gaseous S(NEt2)2, name: bis(diethylamido)sulfur / ωB97X-D3(BJ) / shortest S-N distance (center to ligand): 1.673 Å / longest S-N distance (center to ligand): 1.681 Å / N-S-N angle: 107 degrees
cleavage of the Si–Si bond in the Si cluster model Si(SiH3)3-SiH3 by aqueous NH2O⁻, 3 additional explicit water molecules, 1 M etchant, associative mechanism / LC-ωPBE-D3(BJ)/SMD//B3LYP-D4 (remark: this method missed its lab check) / Gibbs energy barrier at 25 °C (largest rise from the reactants or any minimum reached first): 107.2 kJ/mol / log10 of the Eyring rate per bond in s⁻¹ (25 °C, 1 mol/L of etchant): -6.0
rutile TiO2 (space group P4_2/mnm), Ga–vacancy defect pair (GaTi–VO), charge 0, spin 1/2, about C1 symmetry, nucleus: O with 3 Ti at 1.85 to 2.02 Å, 2.02 Å from the atom with the most spin / HSE06 hybrid DFT (remark: the defect's images may have set the spin's place) / net p spin on the atom (in its PAW sphere): -0.010 electrons
interstitial hydrogen just below the Si/Ti-terminated (0001) surface of Ti5Si3, most stable subsurface site within 2.15 Å of the surface, 2.1 H per nm² / r2SCAN+rVV10 on rescaled rev-vdW-DF2 geometries (remark: the same calculation in rev-vdW-DF2 missed its lab check on pure metals; the slab may have a lower magnetic state) / absorption energy (H taken from gaseous ½ H2, negative if exothermic): -0.60 eV / energy relative to H on the surface: 0.87 eV
a single Ir adatom on monolayer MoS2 under 3% of biaxial tension / DFT (PBEsol) (remark: the same calculation in r2SCAN+rVV10 missed its lab check on metal adatoms) / adsorption energy from the free atom (negative if bound): -4.278 eV
uncovered (110) face of molybdenum, band of the C-H stretch of CH3 bonded to N (the higher in wavenumber of 2 such; 2 modes per cell) at the reacting site before the step NMe2* → NMe* + CH3* (earlier: NMe2 is adsorbed alone), cell area 1.1 nm² / rev-vdW-DF2 / mean length of the stretching bonds: 1.108 Å
zinc-blende GaP (space group F-43m), Zn–H defect pair (Zn_Ga–H_i), energetically preferred configuration in each charge state / DD-r2SCAN (remark: the pair may not be bound; not checked against measurements) / relaxation volume (charge -2, Fermi level at the valence band top): 3.0 Å³ / relaxation volume (charge -2, Fermi level at the conduction band bottom): 8.8 Å³ / slope of the formation energy with tensile biaxial strain in the (001) plane (charge -2, Fermi level at the valence band top, minimum over orientations): -22 meV/% / slope of the formation energy with tensile biaxial strain in the (001) plane (charge -2, Fermi level at the valence band top, maximum over orientations): -18 meV/% / slope of the formation energy with tensile strain under uniaxial stress along [110] (charge -2, Fermi level at the valence band top, minimum over orientations): -16 meV/% / slope of the formation energy with tensile strain under uniaxial stress along [110] (charge -2, Fermi level at the valence band top, maximum over orientations): -2 meV/%
β-Ga2O3, Ca–Li defect pair (Ca_Ga–Li_i), charge +1, spin 1/2, on the Ga site with 6 O at a mean 2.00 Å, about C1 symmetry, nucleus: Ca with 6 O at 2.14 to 2.31 Å, part of the defect, 2.31 Å from the atom with the most spin / r2SCAN on HSE06 geometries (remark: the isotropic part lacks core polarization) / isotropic ⁴³Ca hyperfine coupling a: 2.66 MHz / axial ⁴³Ca hyperfine coupling b (A∥ = a + 2b): -0.37 MHz
extra Ti atom in porous OSG (SiCOH) with CH3:Si = 2:3, q = +2, midgap Fermi level, mean over the most stable site in each supercell / r2SCAN+rVV10 on r2SCAN geometries (remark: not checked against measurements; the glass is a bond-switching model) / solution energy (against bulk Ti): 2.18 eV / solution energy (against a free Ti atom): -2.70 eV
hydroxylated m-HfO2(-111) termination (per nm²: 2.3 terminal OH, 2.3 μ-OH, 2.3 H2O), surface O atom (bonded to H and Hf, and to Mo of the adsorbate; accepting an H bond from O; level with the adsorbate-free surface's top heavy atom) beside intact adsorbed MoO2Cl2, at a coverage of 0.76/nm² / r2SCAN+rVV10 (remark: a bond of the surface opens) / bond length O-H: 0.96 Å / bond length O-Hf: 2.24 Å / bond length O-Mo (to the adsorbate): 2.25 Å / hydrogen-bond length from H to its acceptor (accepted from O): 1.59 Å
gaseous YCl2(NEtMe), name: dichloro(ethylmethylamido)yttrium / CCSD(T)//ωB97X-D3(BJ) (remark: not checked against measurements) / vertical ionization energy: 8.57 eV / adiabatic ionization energy (the cation is rearranged): 7.81 eV / vertical electron affinity: 0.88 eV / adiabatic electron affinity: 1.07 eV / anion vertical detachment energy: 1.25 eV
gaseous GeMe2, name: dimethylgermanium / binary-encounter-Bethe (BEB) theory on G0W0 levels//ωB97X-D3(BJ) (remark: not checked against measurements; a structure keeps a stray imaginary mode) / electron energy at the peak of the ionization cross section: 62 eV
gas-phase conversion of HfCl2F2 to HfClF3 via protonolysis by HF with release of HCl / ωB97X-D3(BJ) / Hf-F distance (new bond in the first product): 1.90 Å / Hf-F Mayer bond order (new bond in the first product): 1.00 / Hirshfeld charge on the Hf in the first product: 0.96 e / H-Cl distance (new bond in the second product): 1.28 Å / H-Cl Mayer bond order (new bond in the second product): 0.99
amorphous In-Ga-Zn oxide (In:Ga:Zn = 2:3:1), Ga atom (bonded to 5 O; to 4 O without the defect; 3.22 Å from the defect) at interstitial H (charge -1; as H on metal; nearest metals In at 1.8 Å, Ga at 1.9 Å, In at 2.5 Å, Zn at 2.6 Å and In at 3.2 Å) / HSE06 on r2SCAN geometries (remark: such values missed their lab check; a learned potential made the glass; usually not the lowest form at this charge) / quadrupole coupling C_Q of ⁷¹Ga: 11.6 MHz
amorphous phase of In-Ga-Zn-O with 4:1:1 cation stoichiometry, In atom (bonded to 5 O at 2.02 to 2.22 Å), defect-free quenched configuration #5 / HSE06 on r2SCAN geometries (remark: such values missed their lab check, which had only other elements; a learned potential made the glass) / quadrupole coupling C_Q of ¹¹⁵In: 158 MHz
Ni(CO)4* → Ni(CO)3* + CO* on CO-precovered (6.9 nm⁻²) Ni/Si-terminated NiSi(111), surface cell area 1.16 nm² / r2SCAN+rVV10//rev-vdW-DF2 (remark: the same calculation in rev-vdW-DF2 missed its lab check on clean surfaces' barriers; the surface itself rearranges; the layer rearranges into a higher form than its reference, and a lower one may exist; it binds differently on the clean surface; the clean surface's value is doubtful) / energy of the transition state less that on the clean surface, both relative to the gas: 0.96 eV
amorphous In-Zn oxide (In:Zn = 1:1), O atom (bonded to 2 In and 2 Zn; 3.73 Å from the defect) at interstitial H (charge -1; as a hydroxyl; nearest metals Zn at 2.3 Å, Zn at 2.5 Å, In at 2.8 Å, Zn at 3.3 Å and In at 3.3 Å) / r2SCAN meta-GGA (remark: such values missed their lab check; a learned potential made the glass; it may ionize in a larger cell; metals trap two of the electrons, and in HSE06 such forms are almost never as stable as charge +1) / quadrupole coupling C_Q of ¹⁷O: -3.02 MHz / field-gradient asymmetry η: 0.60
prereaction complex for gas-phase formation of Ni(NH2)2(CO)3 from Ni(CO)3 and N2H4 by oxidative addition (OA), 2S+1 = 1 / r2SCAN-D4//ωB97X-D3(BJ) (remark: not checked against measurements) / enthalpy at 298 K relative to the separated reactants: -82.8 kJ/mol
clean Al(111) single-crystal surface, ordered monolayer of the thiol C11H22S (R-SH → RS* + ½ H2, R = undec-10-enyl), molecules packed at 4.84 per nm², 1 to a cell / optB88-vdW on rev-vdW-DF2 geometries (remark: not checked against measurements; noisy by about 0.05 eV) / work function of the uncoated surface: 4.26 eV
α-cristobalite SiO2(101) with 4.9 single silanols per nm², reaction O-SiCl3* + H2O2 → O-SiCl2(OOH)* + HCl (co-reactant's ligand exchange; following O-H* + SiCl4 → O-SiCl3* + HCl; the grafted Si is bonded to one O of the surface), 1.63 nm² cell / r2SCAN+rVV10 / Si-O distance at the transition state (a bond that the reaction forms): 1.79 Å / H-O distance at the transition state (a bond that the reaction forms): 1.19 Å / H-Cl distance at the transition state (a bond that the reaction forms): 2.16 Å / O-H distance at the transition state (a bond that the reaction breaks, shorter of two): 0.99 Å / O-H distance at the transition state (a bond that the reaction breaks, longer of two): 1.25 Å / Si-Cl distance at the transition state (a bond that the reaction breaks): 2.30 Å
wurtzite GaN (space group P63mc), Fe on Ga's site next to S on N's site, charge +1, spin 5/2, about C3v symmetry, nucleus: N with 4 Ga at 1.96 to 1.98 Å, 2.79 Å from the atom with the most spin / HSE06 hybrid DFT / net p spin on the atom (in its PAW sphere): 0.018 electrons
GaN (P63mc) with Bi on 2.78% of the N sites (1.2×10²¹ cm⁻³), periodic array of neutral dopants, at the undoped r2SCAN lattice, no spin-orbit coupling / r2SCAN meta-GGA (remark: not checked against measurements) / shift on doping of the lowest level into which the valence band edge splits: -0.146 eV / spectral weight of the lowest level into which the valence band edge splits: 79 % / shift on doping of the second-lowest level into which the valence band edge splits: 1.408 eV / spectral weight of the second-lowest level into which the valence band edge splits: 13 %
gas-phase conversion of SiH2ClCH3 to SiH3Cl via protonolysis by H2 with release of CH4 / ωB97X-D3(BJ) / activation entropy at 298 K and 1 bar (from separated reactants, singlet path): -124.2 J/(mol K) / zero-point contribution to the activation enthalpy (from separated reactants, singlet path): 13.5 kJ/mol
β-Si3N4(0001) with NH2 and NH coverages of 6.0 and 6.0 nm⁻², band of the antisymmetric Si-N stretch of NH2 bonded to two Si (mixed with the bend of NH bonded to two Si; 2 modes per cell) at the reacting site after the step N-MoF5* + N2H4 → N-MoF4(NHNH2)* + HF (earlier: MoF6 binds at N-H and loses F as HF; one surface proton had also moved), cell area 1.5 nm² / r2SCAN+rVV10 (remark: not checked against measurements; the product may have lower forms; less sure, as it couples to atoms that were held) / infrared intensity (per cell, field normal to the surface): 4.1 km/mol